DFT results

Q: What does HSE06 hybrid DFT give for the point defect Ru_Al in wurtzite aluminum nitride [P63mc] (charge -1, spin 1, about C3v symmetry, nucleus: Al with 4 N at 1.85 to 1.92 Å, 2.92 Å from the atom with the most spin, mean of 3 alike) (remark: the ground state is unsure; the sign means little, as η is near 1)?
A: The quadrupole coupling constant CQ(²⁷Al) is -2.26 MHz and the quadrupole asymmetry parameter is 0.97.

Q: What does HSE06 hybrid DFT give for C_Al-F_O in α-alumina [R-3c] (charge +1, spin 1/2, about C1 symmetry, nucleus: Al with 6 O at 1.77 to 2.15 Å, 3.12 Å from the atom with the most spin)?
A: The quadrupole coupling constant CQ(²⁷Al) is 7.60 MHz, the quadrupole asymmetry parameter is 0.87, the site spin magnetisation (Voronoi-cell integration) is 0.007 electrons, the s-orbital spin population in the atom's PAW sphere is 0.002 electrons, the p-orbital spin population in the atom's PAW sphere is 0.002 electrons and the d-orbital spin population in the atom's PAW sphere is 0.001 electrons.